DFT-r2SCAN gives hexagonal SnCu2Li (space group P63/mmc) a modulus of elasticity in shear of 50 GPa and a Young's modulus of elasticity of 125 GPa.

DFT-r2SCAN predicts that Ruddlesden-Popper Ba2ZrO4 (space group I4/mmm) has a modulus of elasticity in shear of 59 GPa and a Young's modulus of elasticity of 152 GPa.

DFT-r2SCAN gives monoclinic Ir2Rh3 (space group P21/m) a modulus of elasticity in shear of 190 GPa and a Young's modulus of elasticity of 477 GPa.

DFT-PBEsol predicts that orthorhombic BiSnLa (space group Cmcm) has a modulus of elasticity in shear of 34 GPa and a Young's modulus of elasticity of 86 GPa.

DFT-r2SCAN predicts that monoclinic Al2Er6Ge7 (space group C2/m) has a modulus of elasticity in shear of 58 GPa and a Young's modulus of elasticity of 142 GPa.

DFT-r2SCAN gives monoclinic Zn3Se2S (space group Cc) a modulus of elasticity in shear of 32 GPa and a Young's modulus of elasticity of 83 GPa.

DFT-r2SCAN gives orthorhombic VNiTe2 (space group Pmna) a modulus of elasticity in shear of 13 GPa and a Young's modulus of elasticity of 33 GPa.

r2SCAN+rVV10 predicts that Zr5CuBi3 (space group P63/mcm) has a modulus of elasticity in shear of 66 GPa and a Young's modulus of elasticity of 167 GPa.